Simulation summary

Compound	System	Theory	Remark	Result
a free-standing (100) film of 6 cation layers cut from rutile (P42/mnm) SnO2	in-plane lattice relaxed, with areas as cut, bare	r2SCAN+rVV10	not checked against measurements	mean bond length of O bound to 2 cations (at the surface) 1.99 Å; mean Bader charge of O bound to 2 cations (at the surface) -1.16 e; mean bond length of O bound to 3 cations (at the surface) 2.09 Å; mean Bader charge of O bound to 3 cations (at the surface) -1.28 e
H2O2 adsorbed on hydroxylated α-Al2O3(0001), with 15.3 bridging OH per nm²	coverage 0.73 per nm², intact	HSE06-D3//r2SCAN+rVV10	not checked against measurements	adsorption energy (negative if bound) -0.75 eV
gaseous In(CH3)3	-	ωB97M-V//r2SCAN+rVV10	only r2SCAN+rVV10 has a lab check's verdict	dimerisation energy (per dimer, negative if bound) -0.40 eV
gas-phase reaction CH3CH2CHCH2 → CH2CHCH2 + CH3	-	ωB97M-V//PBE0-D3(BJ)	-	reaction enthalpy at 298 K 314.6 kJ/mol
gas-phase dissociation CoMe(CO)4 → Co(CO)4 + CH3	-	PBE0-D3(BJ)//ωB97X-D3(BJ)	not checked against measurements; the double hybrid and the other functionals disagree	bond dissociation energy at 0 K 1.55 eV
the gas-phase reaction Rh(cod)Cp → Rh(cod) + Cp	cod: 1,5-cyclooctadiene	optB88-vdW//PBE0-D3(BJ)	not checked against measurements	reaction enthalpy at 298 K 371.7 kJ/mol
clean surface of InGaZnO4 in the amorphous phase	Si atom (in Cl5Si2; bonded to 3 Cl and Si) of reacted Si2Cl6 (split into Cl5Si2 (on O and Zn) and Cl (on Ga)), coverage 0.86 per nm²	PBEsol ΔSCF on r2SCAN+rVV10 geometries	not checked against measurements; one small patch, and a learned potential made the glass; other products may be lower	core-level Si 2p3/2 binding-energy shift (relative to Si bonded to 3 Cl and Si in gaseous Si2Cl6) -0.40 eV
clean Si-Co-Si trilayer-terminated CoSi2(111)	surface Co atom (bonded to 7 Si, and to I of the adsorbate; 0.4 Å below the adsorbate-free surface's top heavy atom) beside intact adsorbed HI, coverage 0.91 per nm²	r2SCAN ΔSCF on r2SCAN+rVV10 geometries	its lab check passed, but had no case like this; at best metastable, as a reacted form is lower	core-level Co 2p3/2 binding-energy shift (relative to the substrate's own line) -0.31 eV; initial-state part of the Co 2p3/2 shift (relative to the substrate's own line) -0.11 eV; final-state (screening) part of the Co 2p3/2 shift (relative to the substrate's own line) -0.20 eV
pristine Ru(0001)	reaction MoCl5 → MoCl4* + Cl* at a full inhibitor layer of bis(dimethylamino)dimethylsilane (bound by SiMe2(NMe2)2 → SiC6H17N2* + ½ H2; 1.9 per nm²), less one molecule per cell,, 1.57 nm² cell	r2SCAN+rVV10	-	Bader charge of the reacting Ru atom at the transition state 0.11 e; Bader charge of the reacting Mo atom at the transition state 1.40 e; Bader charge of the reacting Cl atom at the transition state -0.56 e
SiMe4 adsorbed on bare Ir(111)	coverage 0.98 per nm², intact	r2SCAN+rVV10	this method missed its lab check	adsorption energy (negative if bound) -0.57 eV
gas-phase conversion of HfCl4 to Hf(NH2NH)Cl3 via protonolysis by N2H4 with release of HCl	-	ωB97X-D3(BJ)	-	Hf-Cl distance (reacting bond in the first reactant) 2.31 Å; Hf-Cl Mayer bond order (reacting bond in the first reactant) 1.17; Hirshfeld charge on the Hf in the first reactant 0.66 e; H-N distance (reacting bond in the second reactant) 1.02 Å; H-N Mayer bond order (reacting bond in the second reactant) 0.99
addition channel of the gas-phase OsO4 + BH3 reaction leading to OsH(O)3(BH2O)	-	ωB97X-D3(BJ)	-	transition-state entropy at 298 K and 1 bar (relative to the separated reactants, singlet path, step 2 of 2) -125.6 J/(mol K); zero-point contribution to the transition-state enthalpy (relative to the separated reactants, singlet path, step 2 of 2) 9.4 kJ/mol